Co3Ni (1 0 0) surface (Pmmn, #59), 4.0 Å film by PBEsol+SOC => N(E) within ~0.2 eV of E_F 0.985 states/eV per atom, largest atomic spin magnetic moment 1.727 μ_B, largest single-atom μ_orb (magnitude) 0.082 μ_B
YScAsTe (R3m), (11-20) surface, 4.0 Å film by DFT (PBEsol) => N(E) within ~0.2 eV of E_F 0.855 states/eV per atom
Zr6NO2 (Pnnm), (001) surface, 19.4 Å film by r2SCAN meta-GGA => N(E) within ~0.2 eV of E_F 0.550 states/eV per atom
H2CoO2 (P-3m1, #164), 2D sheet, 1 layer by r2SCAN+rVV10 => N(E) within ~0.2 eV of E_F 0.981 states/eV per atom, spin polarisation in the vicinity of the Fermi level -100 %, largest atomic spin magnetic moment 2.708 μ_B